According to r²SCAN, SnSi5 in P3m1 has a B0 of 83 GPa.

At the GGA-PBE level, Cd3SeTe2 in C222 shows a cell volume per atom of 30.3 A^3/atom.

According to GGA-PBEsol, orthorhombic ScHfMo₂Ga₂ in Amm2, no. 38 has a heat of formation of -0.32 eV atom⁻¹.

According to r²SCAN, monoclinic Y₄SiO₈ in C2/m, no. 12 (external pressure of 1.5 GPa) has a calculated band gap of 4.09 eV.

According to GGA-PBEsol, PbSiAs2 in R3m (remark: doubtful) has a unit-cell edge length c of 18.86 Å.

According to CHGNet 0.3.0 (machine-learned potential), hexagonal Cu₂Si in P6₃/mmc, no. 194 (external pressure of 6 GPa) has a cell volume per atom of 11.8 A^3/atom.

At the HSE06@PBE level, rhombohedral KLiBi₂O₆ in R3, no. 146 (in the KLiNb₂O₆ lattice) shows a calculated band gap of 1.30 eV.

At the SevenNet-l3i5 (machine-learned potential) level, Heusler AuAgZn₂ (+0.8% biaxial strain parallel to (001)) (remark: without LO-TO splitting) shows a highest phonon wavenumber at q = 0 (without LO–TO splitting) of 140 cm-1.

According to HSE06@PBE, a sheet of SnZnTe2 (remark: doubtful) has an ionisation energy of 6.07 eV.

At the GGA-PBEsol level, hexagonal HfVN₂ in P6̄m2, no. 187 shows a heat of formation of -1.46 eV atom⁻¹.

According to r²SCAN, orthorhombic TiFeH₂ in Pmma, no. 51 (remark: doubtful: it includes the strain energy of another functional's geometry) has an energy relative to the Cmmm phase of -25.70 meV/atom.

According to rev-vdW-DF2, trigonal Ge₂Si₃C₃Sn₂ in P3m1, no. 156 has a cell volume per atom of 16.7 A^3/atom.

According to PET-MAD-S 1.6 (machine-learned potential), Rh has a B0 of 238 GPa. Measurements on it find a bulk modulus of 267 GPa (fcc, 300 K).

At the GGA-PBEsol level, tetragonal Ba₃HfSn₂O₉ in P4/mmm, no. 123 (-1% strain applied along the [110] axis) shows a lattice parameter a of 4.124 Å, a unit-cell edge length c of 12.38 Å, a theoretical density of 7.666 g/cm3, a nearest-neighbor distance averaged over all atoms of 2.229 Å, a minimum first-shell distance around O of 2.060 Å and a longest O bond length in the first coordination shell of 2.067 Å.

At the HSE06+D3(BJ) level, monoclinic MgCd₂HgTe₄ in Cm, no. 8 (-1.2% strain applied along the [001] axis) shows a calculated band gap of 1.48 eV.

At the LDA level, hcp Sn in P6₃/mmc, no. 194 shows a total DOS at the Fermi energy of 0.508 states/eV per atom and an average Fermi velocity of 12.49 10⁵ m/s.